## amorphous InGaZnO4, O atom (bonded to 2 Ga and 2 Zn; 3.98 Å from the defect) at interstitial H (charge -1; as a hydroxyl; nearest metals Zn at 2.1 Å, Ga at 2.4 Å, In at 2.5 Å, Zn at 2.6 Å and Zn at 2.7 Å)
LAK on r2SCAN geometries results
remark: such values missed their lab check; a learned potential made the glass; metals trap two of the electrons, and in HSE06 such forms are almost never as stable as charge +1; includes a lasting rearrangement of the glass
¹⁷O quadrupolar coupling constant C_Q: 2.28 MHz